When the Zr-Sc pair (ZrAl–ScAl) in AlN (charge 0, spin 1/2, about C1 symmetry, nucleus: Al with 4 N at 1.86 to 1.91 Å, 3.08 Å from the atom with the most spin) is calculated with DD-PBE0 on HSE06 geometries (remark: the isotropic part lacks core polarization), the isotropic hyperfine parameter a for ²⁷Al is -2.70 MHz and the axial part b of the aluminum-27 hyperfine interaction (A∥ = A$_{iso}$ + 2b) is 4.02 MHz.
We ran DD-PBE0 on HSE06 geometries on Li on the Al site (LiAl) in alpha-Al$_2$O$_3$ (R$\bar{3}$c, #167) (charge -1, spin 1/2, about C1 symmetry, nucleus: Al with 6 O at 1.86 to 1.95 Å, 1.92 Å from the atom with the most spin) (remark: the isotropic part lacks core polarization) and found that its isotropic hyperfine parameter a for ²⁷Al is -17.5 MHz and its axial part b of the aluminum-27 hyperfine interaction (A∥ = A$_{iso}$ + 2b) is 1.09 MHz.
When Al on In's site next to N on O's site in bixbyite In2O3 (Ia-3) (charge 0, spin 1/2, on the In site with 6 O at a mean 2.18 Å, about C1 symmetry, nucleus: Al with 5 O at 1.96 to 2.02 Å and 1 N at 2.01 Å, part of the defect, 2.01 Å from the atom with the most spin) is calculated with PBEsol on HSE06 geometries (remark: the isotropic part lacks core polarization), the isotropic hyperfine parameter a for ²⁷Al is -24.6 MHz and the axial part b of the aluminum-27 hyperfine interaction (A∥ = A$_{iso}$ + 2b) is 0.64 MHz.
We ran DD-PBE0 on HSE06 geometries on the P-Al pair (PSi–AlSi) in sinoite (Si$_2$N$_2$O) (charge +1, spin 1/2, about C1 symmetry, nucleus: Al with 1 O at 1.74 Å and 3 N at 1.79 to 1.92 Å, part of the defect, 1.92 Å from the atom with the most spin) (remark: the isotropic part lacks core polarization) and found that its isotropic hyperfine parameter a for ²⁷Al is -23.5 MHz and its axial part b of the aluminum-27 hyperfine interaction (A∥ = A$_{iso}$ + 2b) is 0.70 MHz.